Calculated properties

1. Sn3W(PO4)6 (space group R3, no. 146): r²SCAN mean on site force constant (Sn) 474 N/m, mean on site force constant (W) 789 N/m, mean on site force constant (P) 1019 N/m, mean on site force constant (O) 376 N/m
2. Sr2TiSnO6 (space group C2/m), holes: HSE06+SOC Seebeck coefficient at 600 K (doping 1e+18 per cm³) 784 μV/K, Seebeck coefficient at 600 K (doping 1e+19 per cm³) 586 μV/K, Seebeck coefficient at 600 K (doping 1e+20 per cm³) 389 μV/K, Seebeck coefficient at 600 K (doping 1e+21 per cm³) 200 μV/K